Computed values

## CdHg3Te4 (#38), bismuth-on-mercury substitution (site 1 of 2), 1-in-12 replacement
LDA results
remark: doubtful: it includes the strain energy of another functional's geometry
substitution energy: 1.3 eV

## Cu3Au-type Pt3V, magnesium-on-platinum substitution, 16.7% Mg substitution
TM results
D(E) averaged from about 0.4 eV below to about 0.4 eV above EF: 0.867 states/eV per atom
degree of spin polarisation around EF: 72.83 %
net μ_spin per cell: 4.121 μB
highest spin magnetic moment among all atomic sites: 1.846 μB

## skutterudite P12Ru4Y, sulfur-on-phosphorus substitution, 1-in-24 replacement
HISS results
D(E) averaged from about 0.4 eV below to about 0.4 eV above EF: 0.107 states/eV per atom

## Mg2Sr3 (#123)
PET-OMAD-S (machine-learned potential) results
E_form: 0.0 eV atom⁻¹

## MnNiN2 (I-42d), Fe substituting for Ni, 1 in 8
LDA results
D(E) averaged from about 0.4 eV below to about 0.4 eV above EF: 0.704 states/eV per atom

## (010)-oriented Ca3Pd2Sn3 surface (#12), thickness t = 11.5 Å
AM05 results
E_vac − EF: 3.4 eV

## Au2Sn3 (R-3c), (10-11) surface, 5.9 Å film
r²SCAN+SOC results
E_vac − EF: 4.4 eV

## (110)-oriented BaBiCu surface (#109), thickness t = 6.6 Å
LDA results
remark: doubtful: it includes the strain energy of another functional's geometry
surface energy σ: 0.7 J/m²

## La5Al2Sn (I4/mcm), neutral Al-on-Sn antisite, 32-atom cell
r²SCAN results
mean outward relaxation of the nearest neighbours around the defect: -0.039 Å
largest host-atom relaxation distance: 0.131 Å

## (11-20)-oriented LiO3U surface (#161), thickness t = 8.1 Å
r²SCAN results
theoretical bandgap: 1.0 eV

## Hf3S5Te (#157), neutral missing sulfur atom (site 1 of 2), periodic cell with 27 atoms
BEEF-vdW results
theoretical largest gap near EF: 1.100 eV
theoretical energy separation between the highest filled and lowest empty states: 0.000 eV

## MoS3SeTa (#156), bismuth-on-selenium substitution (next to 3 Ta), 1-in-6 replacement
rVV10 results
D(E) averaged from about 0.4 eV below to about 0.4 eV above EF: 0.366 states/eV per atom

## Ta3NbPt8 (Immm)
PET-OMat-S (machine-learned potential) results
E_form: -0.7 eV atom⁻¹

## MoPt12In3 (P4/mmm), neutral In vacancy (site 2 of 2), 32-atom cell, from the pure elements
r²SCAN results
ΔEf: 2.7 eV

## PdTe4Zr (#164)
LDA results
D(E) averaged from about 0.4 eV below to about 0.4 eV above EF: 0.478 states/eV per atom

## (11-20)-oriented BeCdSSe surface (#156), thickness t = 9.5 Å
HSE results
⟨dNN⟩: 2.240 Å
extent of the slab's atomic coordinates along the surface normal: 8.574 Å
minimum interatomic distance: 2.051 Å

## Cu4P8SiSn3 (#5)
r²SCAN results
E_form: -0.1 eV atom⁻¹

## AlCa2LaN (#123), neutral calcium-on-lanthanum antisite, periodic cell with 30 atoms
HSE results
D(E) averaged from about 0.4 eV below to about 0.4 eV above EF: 0.562 states/eV per atom

## NbSn5 (#51), tantalum-on-niobium substitution, 1-in-4 replacement
GGA-PBEsol results
substitution energy: 0.5 eV

## (11-20)-oriented FeLa2O6Pd surface (#148), thickness t = 8.5 Å
HSE results
remark: not the ground state
E_vac − E_VBM: 5.9 eV

## VIr3 (Pm-3m), Ga substituting for Ir, 1 in 24
r²SCAN results
D(E) averaged from about 0.4 eV below to about 0.4 eV above EF: 0.632 states/eV per atom

## Al2Cu4Ni (#8)
EAM (force field) results
K0: 80 GPa

## SrGd2Al2O7 (I4/mmm), neutral Sr vacancy, 48-atom cell
HSE results
theoretical energy separation between the highest filled and lowest empty states: 0.000 eV
net μ_spin per cell: 54 μB
highest spin magnetic moment among all atomic sites: 6.853 μB

## Al2CMo3 (#213), zirconium-on-molybdenum substitution, 1-in-12 replacement
HSE results
substitution energy: -1.2 eV